Calculated properties

compound & space group & system & functional & S (undoped, T = 600 K, τ⁻¹ ∝ DOS) [μV K⁻¹] \\
\hline
K$_2$CuRhCl$_6$ & R-3 & temperature: 600 & scattering in proportion to the density of states in r2SCAN & -579 \\